Calculated properties

r2SCAN+rVV10 gives perovskite SrZrO3 with 1 In for Zr and 1 Nb for Zr in 8 formula units (lowest arrangement found, stress-free, space group P-1) (remark: not checked against measurements) an effective coordination number (ECN) of zirconium of 6, a maximum deviation of zirconium from its ideal crystallographic position of 0.00 Å, an average Nb bond length of 1.997 Å, a length of the shortest bond to any niobium atom of 1.961 Å, an effective coordination number (ECN) of niobium of 6 and a maximum deviation of niobium from its ideal crystallographic position of 0.00 Å.
r2SCAN+rVV10 gives ZrO<sub>2</sub>, polar orthorhombic Pca21 structure, O sublattice 1.56% vacant with no charge compensation (epitaxially matched to polar-phase (111) at 0% in-plane biaxial strain, oriented to minimize its own energy, Zr<sub>32</sub>O<sub>63</sub> cell) an effective CN of Zr of 6.6, an average bond length of Zr of 2.145 Å, an effective CN of O of 3.4 and an average bond length of O of 2.144 Å.